Simulation summary

r²SCAN predicts that an O atom (neighbours In at 2.06 Å (which has 6 O), In at 2.09 Å (6 O), In at 2.12 Å (6 O); 3.69 Å from the defect) at an O vacancy holding one H (charge -1; as H on metal; the missing O was bonded to 2 In and 2 Zn; nearest metals Zn at 2.1 Å, Zn at 2.2 Å, In at 2.5 Å, In at 2.5 Å and In at 3.2 Å) in amorphous In-Zn-O with In:Zn = 2:1 (remark: such values missed their lab check; a learned potential made the glass; the structure isn't a minimum in HSE06; it may ionize in a larger cell; metals trap two of the electrons, and in HSE06 such forms are almost never as stable as charge +1; includes a lasting rearrangement of the glass) has a ¹⁷O NMR quadrupolar coupling parameter C_Q of 3.41 MHz and an EFG asymmetry parameter η of 0.84.
LAK on r²SCAN geometries gives an O atom (bonded to 2 Ga and 1 Zn; 2.91 Å from the defect) at an O vacancy (charge 0; the missing O was bonded to 2 Ga and 1 Zn; nearest metals Ga at 1.6 Å, Ga at 1.7 Å, Zn at 2.6 Å, Ga at 3.0 Å and Ga at 3.3 Å) in amorphous Ga-Zn-O with Ga:Zn = 5:1 (remark: such values missed their lab check; a learned potential made the glass) a ¹⁷O NMR quadrupolar coupling parameter C_Q of 5.66 MHz.
r²SCAN gives an O atom (bonded to 3 In at 2.12 to 2.18 Å) in amorphous In-Ga-O with In:Ga = 2:1 (pristine structure from quench run 8) (remark: such values missed their lab check; a learned potential made the glass; the sign means little, as η is near 1) a ¹⁷O NMR quadrupolar coupling parameter C_Q of -4.84 MHz and an EFG asymmetry parameter η of 0.99.
LAK on r²SCAN geometries predicts that an O atom (bonded to 2 Ga and 2 Zn; to 1 Ga and 2 Zn without the defect; 3.30 Å from the defect) at interstitial H (charge -1; as a hydroxyl; nearest metals Zn at 2.2 Å, Zn at 2.3 Å, Ga at 2.4 Å, Ga at 2.5 Å and Zn at 2.6 Å) in amorphous Ga-Zn-O with Ga:Zn = 1:1 (remark: such values missed their lab check; a learned potential made the glass; metals trap two of the electrons; includes a lasting rearrangement of the glass) has a ¹⁷O NMR quadrupolar coupling parameter C_Q of -1.75 MHz.